Simulation summary

Calculations on CsK₂Li₃Se₃O₁₂ (space group Imm2, no. 44) with PBEsol+D3(BJ) (remark: doubtful: it includes the strain energy of another functional's geometry) yield an energy of mixing from CsLiSeO4 and KLiSeO4 in the F-43m structure of -6.818 meV/atom.

Calculations on Cs₂KLi₃Se₃O₁₂ (space group Imm2, no. 44) with SevenNet-0 (machine-learned potential) (remark: doubtful: the cell and its end members may not have kept one structure) yield an energy of mixing from CsLiSeO4 and KLiSeO4 in the F-43m structure of -1.434 meV/atom.